Calculated properties

compound & space group & theory & mean hole mass [mₑ] \\
\hline
lithium manganese nitride LiMnN & P4/nmm & r2SCAN, averaged at 300 K & 0.94 \\